Calculations on beryllium at the silicon position (Be_{Si}) in low quartz (silicon dioxide) (charge -1, spin 1/2, about C1 symmetry, nucleus: O with 2 Si at 1.62 Å, 2.66 Å from the atom with the most spin) with r²SCAN on HSE06 geometries yield a ¹⁷O nuclear quadrupole coupling e²Qq/h of -5.30 MHz and a local spin population from Voronoi analysis of 0.013 electrons. Calculations on interstitial H next to interstitial N in monoclinic HfO2 (P21/c) (charge +1, spin 1/2, about C1 symmetry, nucleus: O with 3 Hf at 2.05 to 2.16 Å, 2.4 Å from the atom with the most spin) with r²SCAN on HSE06 geometries (remark: this charge is never the stable one) yield a ¹⁷O nuclear quadrupole coupling e²Qq/h of 0.56 MHz and a local spin population from Voronoi analysis of 0.102 electrons. With r²SCAN on HSE06 geometries, we obtain for a germanium–vacancy defect pair (Ge_{Al}–V_{Al}) in alpha-aluminum oxide (charge -1, spin 1/2, about C1 symmetry, nucleus: O with 3 Al at 1.77 to 1.84 Å, 2.7 Å from the atom with the most spin) a ¹⁷O nuclear quadrupole coupling e²Qq/h of 3.80 MHz and a local spin population from Voronoi analysis of 0.036 electrons.